Calculated properties

When a two-dimensional crystal of MnPSe3 (space group C2/m) (1L) is calculated with DFT (LDA) (remark: not the ground state), the total magnetic moment per atom is 0.98 Bohr magnetons per atom.

We ran hybrid DFT (HSE06) on a two-dimensional crystal of W6PS5Se6 (middle dopant pair) (remark: doubtful: a missing or small moment may come from starting with too little spin, or none) and found that its electron affinity (EA) is 5.10 eV.

We ran revPBE on La4Hf3ZrO14 (space group R-3m) (remark: doubtful: it includes the strain energy of another functional's geometry) and found that its ΔHf is -3.55 eV per atom.

We ran WC on the (100) face of CaCoNiAs2 (space group I-4m2) (d_slab = 4.0 Å) (remark: doubtful) and found that its total magnetic moment per atom is 0.00 Bohr magnetons per atom.

When a neutral vacancy on the phosphorus sublattice in NbP (space group I41md) (P-rich limit, 36-atom supercell) is calculated with DFT (PBEsol) (remark: doubtful), the ΔEf is 4.32 eV.

When a neutral vacancy on the arsenic sublattice (6-fold site) in WAs2 (space group C2/m) (As-rich limit, 36-atom supercell) is calculated with DFT (r2SCAN) (remark: doubtful: it includes the strain energy of another functional's geometry), the ΔEf is 1.39 eV.

When the (010) surface of CoNiGeSi (space group Pmc21) (11.5 Å film) is calculated with DFT (LDA), the average nearest-neighbor distance ⟨dNN⟩ is 2.240 Å, the vertical distance between the film's topmost and bottommost nuclei is 10.31 Å and the smallest interatomic separation is 2.176 Å.

We ran PBE+D3 on the (100) face of AgCu2AuSn2 (space group I4mm) (d_slab = 8.4 Å) and found that its electron work function is 4.39 eV.

When a sheet of HfZrPtS6 is calculated with PBE0@PBE, the theoretical electronic band gap is 2.85 eV.

When neutral tellurium on the antimony site (site 1 of 3) in BiSb3Te6 (space group P1) (vs. pure elements, 30 atoms/cell) is calculated with r²SCAN+D3(BJ) (remark: doubtful), the ΔEf is 0.97 eV.

We ran DFT (r2SCAN) on Pt2NiCd (space group C2/m) and found that its DOS within ~0.2 eV of EF is 0.951 states/eV per atom and its avg. Fermi velocity vF is 3.425 10⁵ m/s.

When a neutral vacancy on the aluminum sublattice (site 7 of 8) in GaAl11 (space group Amm2) (36 atoms per supercell) is calculated with DFT (LDA), the DOS within ~0.4 eV of EF is 0.372 states/eV per atom.

We ran DFT (r2SCAN) on a neutral vacancy on the cadmium sublattice (site 2 of 3) in Cd3Be3S5Se (space group P3m1) (36 atoms per supercell) and found that its average outward displacement of the defect's nearest neighbors is -0.187 Å and its maximum displacement of a host atom from its unrelaxed position is 0.263 Å.

When Y2TaNbO8 (space group P2) is calculated with DFT (PBE), the lattice parameter along the a axis is 5.143 Å, the lattice constant b is 5.508 Å, the unit-cell edge length c is 5.336 Å, the mass per unit volume is 6.407 g cm⁻³, the average nearest-neighbor distance ⟨dNN⟩ is 1.985 Å and the lattice parameter β (conventional cell) is 96.30 °.

We ran DFT (LDA) on a (0001) thin film of MgO (around 11 angstroms thick, outermost magnesium swapped out for zinc) and found that its theoretical electronic band gap is 2.26 eV.

We ran HSE06@PBE on a (0001) thin film of Ga2O3 (around 9 angstroms thick, outermost gallium swapped out for yttrium) and found that its theoretical electronic band gap is 2.79 eV.